Calculated properties

Within DFT (r2SCAN), KCuHF6 (P1) is found to have an effective electron mass at 20° to the [110] direction of 9.2 m_e, an effective electron mass at 16° to the [1−11] direction of 16 m_e and an effective electron mass at 15° to the [1−1−1] direction of 40 m_e.